formula	symmetry	theory	bulk modulus B [GPa]
AlZr3Si2S3	Pmmn	r²SCAN	131